With RPBE, we obtain for the (001) surface plane of Ag3Po2 [Immm, orthorhombic] a DFT-RPBE adsorption energy E_ads of S of 0.51 eV. Calculations on the (001) surface plane of AgHg [Pmma, orthorhombic] (slab: large) with RPBE (remark: relaxed again to a volume 15% larger than its try's) yield a DFT-RPBE adsorption energy E_ads of S of -0.08 eV.